Formula  Theory  Remark  Hf-I distance in the transition state (breaking bond) [Å]  I-H distance in the transition state (forming bond) [Å]  Magnitude of the transition state's imaginary frequency (rigid slab) [cm-1]  Net Bader charge on the adsorbate in the transition state [e]  Zero-point correction to the forward barrier [eV]
surface step Hf(NH)I₂* + H* → Hf(NH)I* + HI* on the Hf/N-terminated (100) face of HfN  rev-vdW-DF2  the saddle is mainly another motion than the bond's breaking; a reactant or product has no intact minimum  5.29  1.68  170  -0.58  -0.05